Compound & Case & Theory & Remark & Result \\
\hline
OH-terminated amorphous HfO$_2$ (6.7 OH nm⁻²) & reaction O-[C2H6ClSi]* + HfCl4 → O-HfCl3* + [C2H6ClSi]Cl at a full inhibitor layer of dichlorodimethylsilane (bound by SiMe2Cl2 + H* → SiC2H6Cl* + HCl; 3.3 per nm²), lateral cell area 1.19 nm², under 10 Pa of gas & transition-state theory on r2SCAN+rVV10 & not checked against measurements; from a constrained structure, not a true saddle; one patch of a glass that a learned potential made; with estimated vibrations & log10 of the net rate per site in s⁻¹ at 150 °C, for this reaction in the absence of competing ones -21.3; log10 of the net rate per site in s⁻¹ at 250 °C, for this reaction in the absence of competing ones -17.5; log10 of the net rate per site in s⁻¹ at 350 °C, for this reaction in the absence of competing ones -14.8 \\
OH-terminated amorphous SiO$_2$ (4.1 OH nm⁻²) & reaction [C7H17NO2Si]H* + Ru(EtCp)2 → [C7H17NO2Si]Ru(EtCp)* + EtCpH (Ru(EtCp)2 = bis(ethylcyclopentadienyl)ruthenium) at a full inhibitor layer of (3-aminopropyl)triethoxysilane (bound by APTES + H* → SiC7H18NO2* + C2H6O; 1.4 per nm²), less one molecule per cell,, lateral cell area 1.45 nm², under 10 Pa of gas & transition-state theory on rev-vdW-DF2//r2SCAN+rVV10 & not checked against measurements; an unconfirmed saddle; one patch of a glass that a learned potential made; other bonds change too; the separated products may be too high; the slab has a lower form; with estimated vibrations & log10 of the net rate per site in s⁻¹ at 250 °C, for this reaction in the absence of competing ones -21.9; log10 of the net rate per site in s⁻¹ at 350 °C, for this reaction in the absence of competing ones -18.8 \\